According to DFT-PBEsol, Ca5MnP4 (calcium manganese phosphide) (Cm) (remark: not the ground state) has a net magnetic moment of 0.50 μB per atom. At the DFT-HSE06 level, As replacing Ge (site 4 of 6) in SnGe3Si (Cm) (substituted fraction x = 1/18) shows a calculated widest gap near the Fermi level of 0.451 eV and a calculated gap between filled and empty levels of 0.000 eV.